{"formula": "UB", "sg": "Amm2, #38", "xc": "r2SCAN", "V/N [Å3/atom]": 13.3}
{"formula": "VFeB2", "sg": "Pmma", "xc": "r2SCAN", "V/N [Å3/atom]": 8.6}
{"formula": "Cs5SeI3", "sg": "P4/mmm", "xc": "r²SCAN+rVV10", "V/N [Å3/atom]": 48.2}
{"formula": "Li8CrO6", "sg": "P6_3cm, #185", "xc": "r2SCAN", "V/N [Å3/atom]": 9.2}